formula & space group & theory & Re ε$_r$ at 633 nm wavelength & dielectric loss factor ε″ at 633 nm wavelength \\
\hline
Hf2TiRh5 & Pbam & r²SCAN & 5.1 & 23 \\